{"compound": "Ru at the Σ17 (410)[001] symmetric tilt grain boundary in fcc Cu", "system": "substituting for Cu, 3.79 solute atoms per nm²", "method": "LDA + Landauer transport", "remark": "the same calculation in r2SCAN missed its lab check on pure metals' clean boundaries; what a magnetic solute adds depends strongly on the functional; the functionals differ on the solute's moment; may not be converged; its magnetic state is unsure", "solute contribution to the specific grain boundary resistance [fΩ m²]": 0.408, "area-normalized resistance [fΩ m²]": 0.533, "R̄ [%]": 37.8, "area-normalized Landauer conductance [×10¹⁵ S/m²]": 0.7087}
{"compound": "tin-containing Σ = 3 (111)[1-10] symmetrical tilt (coherent twin) boundary in face-centred cubic Rh", "system": "substitutional at Rh site, 5.33 solute atoms/nm²", "method": "LAK + Landauer transport", "remark": "the same calculation in r2SCAN missed its lab check on pure metals' clean boundaries; the solute hardly binds there; the solute's site lies off the boundary plane; may not be converged", "solute contribution to the specific grain boundary resistance [fΩ m²]": 0.322, "area-normalized resistance [fΩ m²]": 0.390, "R̄ [%]": 46.5, "area-normalized Landauer conductance [×10¹⁵ S/m²]": 1.194}
{"compound": "Zn at the Σ11 (113)[1-10] symmetric tilt grain boundary in bcc Mo", "system": "substituting for Mo, 3.04 solute atoms per nm²", "method": "r2SCAN + Landauer transport", "remark": "this method missed its lab check on pure metals' clean boundaries; may not be converged", "solute contribution to the specific grain boundary resistance [fΩ m²]": 0.305, "area-normalized resistance [fΩ m²]": 1.16, "R̄ [%]": 58.7, "area-normalized Landauer conductance [×10¹⁵ S/m²]": 0.5047}
{"compound": "F impurity at the hcp Ru (20-21)[1-210] symmetric tilt GB", "system": "substitutional at Ru site, 1.39 solute atoms/nm²", "method": "PBEsol + Landauer transport", "remark": "the same calculation in r2SCAN missed its lab check on pure metals' clean boundaries; may not be converged", "solute contribution to the specific grain boundary resistance [fΩ m²]": 0.073, "area-normalized resistance [fΩ m²]": 0.545, "R̄ [%]": 44.9, "area-normalized Landauer conductance [×10¹⁵ S/m²]": 0.8233}
{"compound": "cobalt at a Σ3 (112)[1-10] symmetrical tilt grain boundary in face-centered cubic iridium", "system": "substitutional at Ir site, 1.38 solute atoms/nm²", "method": "r2SCAN + Landauer transport", "remark": "this method missed its lab check on pure metals' clean boundaries; what a magnetic solute adds depends strongly on the functional; may not be converged", "solute contribution to the specific grain boundary resistance [fΩ m²]": 0.057, "area-normalized resistance [fΩ m²]": 0.632, "R̄ [%]": 55.7, "area-normalized Landauer conductance [×10¹⁵ S/m²]": 0.8827}
{"compound": "substitutional Mo (Ni site) at the (101) twin boundary of NiSi in the MnP structure", "system": "solute coverage 1.98 atoms/nm²", "method": "LDA + Landauer transport", "remark": "the same calculation in r2SCAN missed its lab check on pure metals' clean boundaries; a lower structure may exist; the solute changed the boundary's structure; what a magnetic solute adds depends strongly on the functional; the functionals differ on the solute's moment; may not be converged; its magnetic state is unsure", "solute contribution to the specific grain boundary resistance [fΩ m²]": 0.5, "area-normalized resistance [fΩ m²]": 2.08, "R̄ [%]": 56.9, "area-normalized Landauer conductance [×10¹⁵ S/m²]": 0.2738}
{"compound": "Cl at the Σ5 (310)[001] symmetric tilt boundary in body-centred cubic W", "system": "substitutional at W site, 1.26 solute atoms/nm²", "method": "LAK + Landauer transport", "remark": "the same calculation in r2SCAN missed its lab check on pure metals' clean boundaries; may not be converged", "solute contribution to the specific grain boundary resistance [fΩ m²]": 0.4, "area-normalized resistance [fΩ m²]": 1.69, "R̄ [%]": 56.3, "area-normalized Landauer conductance [×10¹⁵ S/m²]": 0.3341}
{"compound": "substitutional Mn on the Al site at the Σ7(321)[-111] symmetric tilt grain boundary in CsCl-type NiAl", "system": "solute coverage 3.26 atoms/nm²", "method": "LDA + Landauer transport", "remark": "the same calculation in r2SCAN missed its lab check on pure metals' clean boundaries; the functionals differ widely on the added resistance; what a magnetic solute adds depends strongly on the functional; may not be converged", "solute contribution to the specific grain boundary resistance [fΩ m²]": 0.085, "area-normalized resistance [fΩ m²]": 0.778, "R̄ [%]": 45.0, "area-normalized Landauer conductance [×10¹⁵ S/m²]": 0.5778}
{"compound": "Sn substituting for Cu at the (211) twin boundary of θ-CuAl2", "system": "solute coverage 2.71 atoms/nm²", "method": "r2SCAN + Landauer transport", "remark": "this method missed its lab check on pure metals' clean boundaries; may include another fault beside the boundary; a lower, rearranged form isn't counted; may not be converged", "solute contribution to the specific grain boundary resistance [fΩ m²]": 0.148, "area-normalized resistance [fΩ m²]": 1.06, "R̄ [%]": 50.3, "area-normalized Landauer conductance [×10¹⁵ S/m²]": 0.4732}